{"formula": "orthorhombic TiNbRu₂", "sg": "Cmcm", "xc": "PET-OMat-S (machine-learned potential)", "formation energy [eV per atom]": -0.44}
{"formula": "rhombohedral SrMg₂As₂O₈", "sg": "R-3", "xc": "PBEsol", "electron effective mass [electron masses]": 0.41}
{"formula": "orthorhombic Ba₄Pt₂ZnCuSb₄", "sg": "Imm2", "xc": "r2SCAN", "density of states within about 0.4 eV of the Fermi level [states/eV per atom]": 0.206, "highest zone-centre vibration of the computed cell [cm⁻¹]": 181.1}
{"formula": "In3Al2P2Sb3", "sg": "R3m", "case": "-3% biaxial strain in the (0001) plane", "xc": "r2SCAN", "strain normal to the (0001) plane [%]": 1.722}
{"formula": "cubic Pd₃In", "sg": "Pm-3m", "case": "uniaxial strain ε = +0.8% along [110]", "xc": "HSEsol", "volume [Å³ per atom]": 15.5}
{"formula": "orthorhombic ordered Ga₀.₅Al₀.₅As₀.₇₅P₀.₂₅", "sg": "Fmm2", "xc": "r2SCAN", "lowest optical phonon at the zone centre (negative if imaginary) [cm⁻¹]": 97.51, "mean lattice thermal conductivity at 300 K [W/(m K)]": 33.66, "mean lattice thermal conductivity at 300 K with a single isotope of each element [W/(m K)]": 34.35}
{"formula": "CsBaSrO6I", "sg": "R3", "xc": "r2SCAN", "remark": "doubtful", "lowest optical phonon at the zone centre (negative if imaginary) [cm⁻¹]": 33.50, "mean electronic relative permittivity": 3.111, "long-wavelength refractive index (mean over directions)": 1.764, "birefringence (extraordinary less ordinary index)": -0.061}
{"formula": "rhombohedral BaLa₂TiO₆", "sg": "R3", "xc": "PBEsol", "remark": "without LO-TO splitting", "highest zone-center phonon [cm⁻¹]": 598}
{"formula": "CoAu", "sg": "P4/nmm", "xc": "PBEsol", "remark": "without LO-TO splitting", "highest zone-center phonon [cm⁻¹]": 248}
{"formula": "trigonal CaMg₂S₃", "sg": "P-3m1", "xc": "MACE-MPA-0+D3(BJ) (machine-learned potential)", "elastic constant C44 [GPa]": 55.39, "Poisson's ratio (Hill average)": 0.229, "longitudinal speed of sound in a polycrystal [km/s]": 7.202, "transverse speed of sound in a polycrystal [km/s]": 4.271, "elastic Debye temperature [K]": 530.1}
{"formula": "orthorhombic CoB", "sg": "Pnma", "case": "+1.6% (001) biaxial strain", "xc": "HISS", "remark": "without LO-TO splitting", "highest zone-center phonon [cm⁻¹]": 705}
{"formula": "tetragonal Ru₄Zn₂AlGe", "sg": "P4/mmm", "xc": "PBEsol", "density of states within about 0.2 eV of the Fermi level [states/eV per atom]": 1.035, "shear modulus (Hill average) [GPa]": 102.1, "Young's modulus (Hill average) [GPa]": 265.9, "elastic constant C11 [GPa]": 384.2, "elastic constant C12 [GPa]": 109.5, "elastic constant C13 [GPa]": 179.6}